DFT results

transition-state theory on PBEsol gives a single iridium adatom at a close-packed step of Rh(100) (remark: the same calculation in r2SCAN+rVV10 missed its lab check on barriers) a terrace diffusion hop rate per path at 25 °C of 3.9e-10 s⁻¹, a terrace diffusion hop rate per path at 100 °C of 9.1e-06 s⁻¹, a terrace diffusion hop rate per path at 250 °C of 0.87 s⁻¹ and a terrace diffusion hop rate per path at 400 °C of 500 s⁻¹. transition-state theory on r2SCAN+rVV10 with PBEsol's prefactor predicts that a single Cu adatom at an A-type step on Cu(111) with Co in every other edge site (remark: this method missed its lab check on barriers; the added element's arrangement is assumed; only a scale, as the barrier is under 3 kT) has a terrace diffusion hop rate per path at 25 °C of 1.3e+11 s⁻¹, a terrace diffusion hop rate per path at 100 °C of 2.2e+11 s⁻¹, a terrace diffusion hop rate per path at 250 °C of 4.1e+11 s⁻¹ and a terrace diffusion hop rate per path at 400 °C of 5.9e+11 s⁻¹.